Calculated properties

| Crystal | Symmetry | Case | Method | Remark | Result |
|---|---|---|---|---|---|
| Fe2(SeO3)2(SeO4) | P-1 | (110) surface, on: cation | r2SCAN+U | - | ΔE_ads(H2O) at a metal/metalloid cation site -0.71 eV; ΔE_ads(NH3) at a metal/metalloid cation site -1.04 eV; E_ads(H2O) − E_ads(NH3) on a metal or metalloid ion 0.34 eV |
| LuWO4 | P2/c | (010) surface | r2SCAN+U | with the H2O split | ΔE_ads(H2O) at a metal/metalloid cation site -1.23 eV; E_ads(H2O) − E_ads(NH3) on a metal or metalloid ion -0.11 eV |
| ramsdellite TiO2 | Pnma | (100) surface, on: cation | r2SCAN+U | - | ΔE_ads(H2O) at a metal/metalloid cation site -0.93 eV; ΔE_ads(NH3) at a metal/metalloid cation site -1.13 eV; E_ads(H2O) − E_ads(NH3) on a metal or metalloid ion 0.20 eV |
| SnAl4O8 | P-1 | (10-1) face, on: cation | DFT (r2SCAN) | with the H2O split | ΔE_ads(H2O) at a metal/metalloid cation site -1.70 eV |